{"formula": "reaction Ru(chd)(CO)3* → Ru(chd)(CO)2* + CO* on Ru(0001) precovered with 5.0 O per nm²", "case": "1.59 nm² cell, chd: 1,3-cyclohexadiene", "xc": "rev-vdW-DF2", "breaking Ru-C bond distance at the TS [Å]": 2.75, "imaginary frequency of the transition state (magnitude, rigid slab) [cm^-1]": 60, "net adsorbate charge at the transition state from Bader analysis [e]": -0.87, "E_ZPE(TS) − E_ZPE(IS) [eV]": -0.01}